Computed values

Within PBE, monoclinic ZnMg5O6 [P2/m] is found to have a shortest center-to-vertex distance in the Mg coordination polyhedron of 2.111 Å and a d_max from Mg to its first coordination shell of 2.137 Å.